DFT results

Crystal & Space group & Functional & Result \\
\hline
Mg$_{2}$TeF$_{2}$ & No. 139 & r²SCAN & density 4.640 g/cm³; mean distance to the nearest neighbour 2.339 Å; lattice constant a 3.674 Å; lattice constant c 11.36 Å; mean distance from the Mg site to its 4 nearest neighbours 2.143 Å \\
Ti$_{2}$PdTe$_{3}$Se$_{3}$ & No. 146 & r2SCAN+rVV10 & volume 24.9 Å³ per atom \\
Pb2Nb2O7 & C2/m & DD-r2SCANH+SOC & theoretical band gap 4.24 eV \\
ZrPtSe$_{2}$Te$_{2}$ & No. 8 & r²SCAN & density of states within about 0.4 eV of the Fermi level 0.202 states/eV per atom \\